Calculated properties

GaN, nearest-neighbor In_Ga–N_i pair, total spin moment of 2 μB in the +1 charge state and 1 μB in the 0 charge state, with a metastable structure in the 0 charge state | hybrid DFT (HSE06) (remark: the pair isn't bound at some charges; such energies were too low in their lab check) | classical (Franck-Condon) emission energy for radiative electron capture at charge +1 0.32 eV | vertical photoionisation energy for electron release from charge state 0 2.30 eV | vertical optical emission energy, defect to valence band, charge 0 before capture 0.91 eV | vertical absorption energy for exciting a valence band electron to the defect at charge +1 2.89 eV
As dangling-bond defect (backbonds to one As, one Ga and one In) with the dangling-bond As exchanged for Se, near the interface of Al2O3 on As-terminated In0.5Ga0.5As(001), 0.9 Å below the upper Al2O3/As-terminated In0.5Ga0.5As(001) interface (interface 1), in the In0.5Ga0.5As | TASK (remark: one site in one model; shallow levels aren't counted; includes a wider rearrangement of the stack) | stable charge state at the VBM of In0.5Ga0.5As 0.00 e | q(EF = E_CBM), In0.5Ga0.5As -2 e
GaP, nearest-neighbor N_P–Si_Ga pair, charge 0, spin 1/2, about Cs symmetry, nucleus: Ga with 4 P at 2.36 to 2.38 Å, 7.37 Å from the atom with the most spin, mean of 2 alike | hybrid DFT (HSE06) (remark: probably depends on the cell's size) | net spin within the atom's Voronoi cell 0.016 electrons | integrated s spin density inside the atomic PAW sphere 0.007 electrons | spin-up minus spin-down p occupation in the atom's PAW sphere 0.005 electrons | d contribution to the site's PAW-sphere spin magnetisation 0.001 electrons
alpha-Al2O3 (space group R-3c), Rh_i center, charge 0, spin 1/2, about C1 symmetry, nucleus: Al with 5 O at 1.80 to 1.98 Å, 2.42 Å from the atom with the most spin | PBEsol on HSE06 geometries (remark: the isotropic part lacks core polarization) | ²⁷Al isotropic hyperfine coupling constant -17.2 MHz | ²⁷Al anisotropic hyperfine constant b (A∥ = a + 2b) 0.57 MHz
β-Si3N4(10-10) with 4.5 NH2 and 4.5 NH per nm², C atom (bonded to 3 H and Al; C-Al 2.01 Å; one of 2 alike) of intact adsorbed AlMe3, coverage 0.76 per nm² | r2SCAN on r2SCAN+rVV10 geometries | ground-state Bader charge of C -0.63 e | Bader charge on core-ionised C, counting the hole's positive charge -1.33 e | change in adsorbate Bader electron population from the ground state to the core-hole state (overestimates electron transfer) 0.08
clean tantalum (110) surface, ordered monolayer of the phosphonic acid C8H19O3P (R-PO(OH)2 → RPO3* + H2, R = octyl), molecules packed at 4.35 per nm², 1 to a cell | rev-vdW-DF2 | number of gauche defects in the tails 0 per cell | number of adsorbate–surface bonds averaged over the molecules 3 per molecule | bond length ⟨r(O_mol–Ta_surf)⟩ 2.07 angstrom
gaseous BMe2(dmae), name: (2-dimethylaminoethoxy)dimethylborane | ωB97M-V without VV10//ωB97X-D3(BJ) (remark: not checked against measurements) | isotropic static electronic polarizability 14.8 Å3
β-Ga2O3 (C2/m) with V on 1.67% of the Ga sites (6.3×10²⁰ cm⁻³), periodic array of neutral dopants, site beside 6 O, at the undoped r2SCAN lattice, no spin-orbit coupling | LAK on r2SCAN geometries (remark: not checked against measurements) | theoretical centroid of the second-lowest majority-spin impurity band in the band gap, measured from the valence band maximum 2.23 eV | theoretical minimum energy of the second-lowest majority-spin defect band within the gap, measured from the valence-band edge 2.23 eV | theoretical top of the second-lowest majority-spin impurity band in the band gap, measured from the valence-band maximum 2.24 eV | occupation of the second majority-spin in-gap impurity band counted up from the lowest 100 % | V-projected weight of the second-lowest majority-spin impurity band within the bandgap 85 % | projection of the second-lowest majority-spin in-gap impurity band onto the atoms adjacent to V 10 %
Ru(dmpd)2 adsorbed on Ru(10-15) precovered with 5.9 CO per nm², 1.69 nm² cell, dmpd: 2,4-dimethylpentadienyl | r2SCAN+rVV10//rev-vdW-DF2 (remark: the same calculation in rev-vdW-DF2 missed its lab check on clean surfaces) | binding energy to the surface (negative if bound) -4.14 eV
rutile SnO2 (space group P42/mnm), N on O's site next to N on O's site, charge +1, spin 1/2, about C1 symmetry, nucleus: Sn with 5 O at 2.05 to 2.07 Å and 1 N at 2.23 Å, 3.24 Å from the atom with the most spin | hybrid DFT (HSE06) (remark: this charge is never the stable one; the isotropic part lacks core polarization) | smallest-magnitude principal value of the ¹¹⁹Sn hyperfine tensor -636 MHz | ¹¹⁹Sn HFC tensor principal value (second largest in magnitude) -639 MHz | largest-magnitude principal value of the ¹¹⁹Sn hyperfine tensor -753 MHz
hydroxylated β-Ga2O3(010), with 5.8 terminal OH and 5.8 bridging OH per nm², reaction O-H* + Sn(NMe2)4 → O-Sn(NMe2)3* + HNMe2 (first ligand exchange), periodic cell with a 1.37 nm² cross section | RPBE//r2SCAN+rVV10 (remark: not checked against measurements) | binding energy of the reactant to the surface (negative if bound) 1.20 eV | final-state energy with the by-product desorbed, referenced to the isolated reactants -0.11 eV | reaction energy at the best site found, after byproduct desorption and relative to the separated reactants 0.42 eV | relative energy of the adsorbed product state before desorption (separated reactants = 0) 0.67 eV | E_des of the gas-phase product -0.78 eV
gaseous WF, name: tungsten monofluoride | G0W0@ωB97X-D3(BJ)//ωB97X-D3(BJ) (remark: not checked against measurements) | ionisation energy of occupied level 1, counted from the highest, degenerate levels grouped 8.2 eV | ionisation energy of occupied level 2, counted from the highest, degenerate levels grouped 8.7 eV | ionisation energy of occupied level 3, counted from the highest, degenerate levels grouped 9.1 eV | ionisation energy of occupied level 4, counted from the highest, degenerate levels grouped 13.8 eV | ionisation energy of occupied level 5, counted from the highest, degenerate levels grouped 14.4 eV | ionisation energy of occupied level 6, counted from the highest, degenerate levels grouped 14.8 eV